Simulation summary

## Y6AsTe5 (C2/m)
r2SCAN+rVV10 results
average QTAIM atomic volume of Y: 17.1 Å^3
average QTAIM atomic volume of As: 34.5 Å^3
average QTAIM atomic volume of Te: 40.6 Å^3